Computed values

Formula  Space group  System  Theory  Remark  Relative energy (reference: run with ferromagnetic initial moments) [meV per Co atom]
LiCoF4  P21/c  spins alternating (001) planes  PBE+U  doubtful: it includes the strain energy of another functional's geometry  -56.71
Co6TaGeSi  P-6  spins alternating (0001) planes  PBE  doubtful: it includes the strain energy of another functional's geometry  11.42
ordered Ta₀.₂₅Nb₀.₇₅Co₂  P3m1, #156  AFM stacking of FM (112̄0) layers  vdW-DF  doubtful: it includes the strain energy of another functional's geometry  1.04
LiCo2  P63/mmc  no spin  PBEsol  -  118.6
BaCoSO  Cmcm, #63  AFM stacking of FM (001) layers  PBE  doubtful: it includes the strain energy of another functional's geometry  -52.73
NbCoAl₂  P4/mmm, #123  spin-unpolarized  PBE  doubtful: it includes the strain energy of another functional's geometry  24.13
WCo₂Al  Fm3̄m, #225  spin-unpolarized  PBE  -  72.89
ThCr2Si2-type LaCo₂P₂  I4/mmm, #139  AFM stacking of FM (001) layers  r2SCAN  doubtful: it includes the strain energy of another functional's geometry  9.51
cubic perovskite strontium cobaltite  -  AFM stacking of FM (111) layers  AM05  doubtful: it includes the strain energy of another functional's geometry  326.7
Co2ZnO3  C2/m  spins alternating (010) planes  PBEsol  doubtful: it includes the strain energy of another functional's geometry  97.41
Co2Pd  Cmcm  no spin  LDA  doubtful: it includes the strain energy of another functional's geometry  221.4
CoAg₂Al₂  R3̄m, #166  spin-unpolarized  WC  doubtful: it includes the strain energy of another functional's geometry  16.09